Task: estimate the DFT-r2SCAN result for LaPaS3 [Pnma].
Answer: minimum Pa–S interatomic distance 2.81 Å and minimum La–S interatomic distance 2.89 Å

Task: estimate the DFT-r2SCAN result for ordered Y3SiSe1.5S0.5 [C2/m].
Answer: unscreened free-electron (Drude) plasma energy 3.91 eV, minimum unscreened plasma energy over polarizations 3.60 eV, lowest plasmon frequency 16.41 eV, solar energy absorption of an opaque layer 61 %, T_lum (film thickness 10 nm) 48 % and width of the energy range where the principal components of Re ε differ in sign 0.00 eV

Q: What does DFT-r2SCAN give for Ni8Pd [I4/mmm]?
A: The unscreened free-electron (Drude) plasma energy is 6.90 eV, the minimum unscreened plasma energy over polarizations is 6.85 eV, the localised surface plasmon Q factor (−ε_1/ε_2) for 633 nm light is 0.85, the solar energy absorption of an opaque layer is 25 %, the T_lum (film thickness 10 nm) is 21 % and the width of the energy range where the principal components of Re ε differ in sign is 0.00 eV.

Q: What does DFT-r2SCAN give for TiCo2Pd [P4/mmm]?
A: The magnetization is 0.41 T and the DOS spin polarization at E_F is -86 %.